DFT results

cubic zirconium nitride (ZrN) [Fm-3m], F bound to the Zr vacancy, F next to 3 Zr and 4 N, including the vacancy's formation, F taken from F2 gas, removed Zr referred to the pure element
functional: r2SCAN+rVV10 on rescaled r2SCAN geometries
remark: not checked against measurements
solution energy without ZPE correction: 0.99 eV
energy of dissolution (r2SCAN ZPVE included): 1.03 eV

gas-phase reaction LiEt → LiH + C2H4
functional: transition-state theory on PBE0-D3(BJ)
remark: not checked against measurements; the saddle lies below the separated products
decadic logarithm of k∞ in s⁻¹ at a temperature of 200 °C: 4.9
decadic logarithm of k∞ in s⁻¹ at a temperature of 300 °C: 6.3
decadic logarithm of k∞ in s⁻¹ at a temperature of 400 °C: 7.3

Au3In [Pmmn], with the a axis shorter than b
functional: LAK
remark: not checked against measurements
specific Sharvin conductance, (111) plane: 0.807 ×10¹⁵ S/m²
orientation-averaged ballistic conductance per unit area: 0.803 ×10¹⁵ S/m²

α-cristobalite SiO2(101) with 4.9 single silanols per nm², C atom (in a molecule with no bond to the surface; bonded to 3 H and Si; one of 6 alike) of intact adsorbed SiMe3(NHSiMe3), coverage 0.61 per nm²
functional: r2SCAN ΔSCF on r2SCAN+rVV10 geometries
remark: not checked against measurements
core-level C 1s binding-energy shift (relative to C bonded to 3 H and Si in gaseous SiMe3(NHSiMe3)): -0.18 eV
initial-state part of the C 1s shift (relative to C bonded to 3 H and Si in gaseous SiMe3(NHSiMe3)): 0.52 eV
final-state (screening) part of the C 1s shift (relative to C bonded to 3 H and Si in gaseous SiMe3(NHSiMe3)): -0.70 eV

two-layer PtSe2 slab with parallel orientation and AbC-AbC stacking order, sites lettered from the bottom, anions in capitals
functional: rev-vdW-DF2
remark: not checked against measurements
E_VBM − E_vac (top side): -5.117 eV
conduction-band minimum (CBM) measured from the upper-surface vacuum level: -4.831 eV

(0001) surface of β-Si3N4 covered with NH2 (6.0 nm⁻²) and NH (6.0 nm⁻²), reaction N-H* + SiHCl3 → N-SiCl3* + H2 (first ligand exchange), 1.50 nm² cell
functional: transition-state theory on r2SCAN+rVV10
remark: this method missed its lab check on barriers
log10 reaction rate (s⁻¹ per free site, from the gas, 1 Torr, 100 °C): -7.7
log10 reaction rate (s⁻¹ per free site, from the gas, 1 Torr, 200 °C): -6.0
log10 reaction rate (s⁻¹ per free site, from the gas, 1 Torr, 300 °C): -4.9
log10 reaction rate (s⁻¹ per free site, from the gas, 1 Torr, 400 °C): -4.1
log10 of the rate constant (s⁻¹) for reaction from the adsorbed state at 100 °C: -3.8
log10 of the rate constant (s⁻¹) for reaction from the adsorbed state at 200 °C: -0.5

gaseous Mo(MeCp)(CO)(NO)⁻, anion of: carbonyl(methylcyclopentadienyl)(nitrosyl)molybdenum
functional: ωB97M-V//ωB97X-D3(BJ)
ground state multiplicity M: 2

3C-SiC [F-43m], Al on C's site, charge +1, 2 unpaired electrons, no free-carrier scattering, 1e20 defects/cm³
functional: r2SCAN + T-matrix and Boltzmann transport
remark: this method missed its lab check on dopants that give free carriers; the defect's scattering is probably a little low; leaves out scattering by the defect's spin or reorientation; may not be converged in the phonon mesh; rough, as its electronic state depends on the k-points
lattice thermal conductivity κL at 300 K including only the force-constant perturbation of the defect: 192 W/(m K)

gas-phase reaction Hf(CH3O)3Cp + Si(OH)(CH3)(OSiH3)2 → Hf(OSi(CH3)(OSiH3)2)(CH3O)2Cp + CH3OH, second reactant: a molecular model of a silanol beside a methyl; surface modeled: a low-k organosilicate
functional: r2SCAN-D4//ωB97X-D3(BJ)
remark: not checked against measurements
enthalpy change of the reaction at 298 K: -33.5 kJ/mol

pseudomorphic Cu on clean TaC(100)
functional: r2SCAN+rVV10
remark: this method missed its lab check on wetting
differential formation energy per atom of monolayer 1, unstrained bulk metal reference (wetting if negative): 0.78 eV
layer-resolved formation energy per atom, ML 2, relative to unstrained bulk metal: -0.21 eV
layer-resolved formation energy per atom, ML 3, relative to unstrained bulk metal: 0.17 eV
Δγ = (EML/sub − E_sub − N E_bulk)/A: 1.26 J/m²
Eb per atom at 1 ML vs. free atoms (positive = bound): 3.36 eV

NH3* dissociation into NH2* + H* on the Ir(111) surface at an acac coverage of 1.9 nm⁻², 1.61 nm² cell, acac: acetylacetonate
functional: rev-vdW-DF2
remark: not checked against measurements
ΔEr (each adsorbed species calculated separately): 0.58 eV

bare Mo(110), surface Mo atom (bonded to 10 Mo, and to Mo of the adsorbate; level with the adsorbate-free surface's top heavy atom) beside reacted Mo(NtBu)2(NMe2)2 (split into C10H24MoN3 (on Mo) and C2H6N (on Mo)), coverage 0.65 per nm²
functional: PBEsol ΔSCF on r2SCAN+rVV10 geometries
remark: its lab check passed, but had no case like this; other products may be lower
Mo 3d5/2 binding energy (referenced to the Fermi level, calibrated to one measured line): 227.70 eV
Mo 3d5/2 binding energy shift relative to the substrate peak: -0.20 eV

neutral O atom interacting with a neutral Ar atom in vacuum, lowest electronic state found, spin-unrestricted
functional: scalar-relativistic Hartree-Fock
remark: unlike r2SCAN's
net number of unpaired electrons at 0.15 Å: 0.00
net number of unpaired electrons at 0.2 Å: 0.00
net number of unpaired electrons at 0.25 Å: 0.00
net number of unpaired electrons at 0.3 Å: 0.00
net number of unpaired electrons at 0.35 Å: 0.00
net number of unpaired electrons at 1.8 Å: 2

reaction of Si(NH2)F2-NH2 (SiN cluster model) with liquid water to break the Si-N bond, 3 further explicit waters, in pure water, associative path
functional: DLPNO-CCSD(T)/CBS//B3LYP-D4 plus ωB97M-V/SMD solvation
remark: this method missed its lab check; the change with temperature is unreliable; ωB97M-V's Si-N barriers are far below those from measured etch rates
log10 of the pseudo-first-order Eyring rate constant per bond in s⁻¹ at 80 °C in pure water: 4.0
log10 of the pseudo-first-order Eyring rate constant per bond in s⁻¹ at 160 °C in pure water: 4.0

alpha-Al2O3 [R-3c], interstitial Ni
functional: DD-RSH-CAM
remark: a lower state may be missing; this method missed its lab check on levels
ZPL position for hole capture by a center of charge +1: 6.75 eV
Franck–Condon relaxation energy on hole trapping by the +1 charge state: 1.53 eV
average phonon energy for hole capture in charge state +1: 87 meV
lower limit of the Huang-Rhys parameter for hole capture at q = +1: 17.6
classical nonradiative hole-trapping barrier (defect charge +1 before capture): 4.44 eV
PL peak position for radiative hole capture by the +1 charge state: 5.22 eV

surface dissociation step AlH3Cl* + * → AlH2Cl* + H* on Al/Ni-terminated NiAl(110)
functional: harmonic transition-state theory on r2SCAN+rVV10//rev-vdW-DF2
remark: the same calculation in rev-vdW-DF2 missed its lab check on barriers
200 °C forward rate constant, log10(k/s⁻¹): 12.8
300 °C forward rate constant, log10(k/s⁻¹): 12.9
400 °C forward rate constant, log10(k/s⁻¹): 12.9
common logarithm of the rate constant of the back reaction in s⁻¹ per site, at 300 °C and unit coverages: 11.5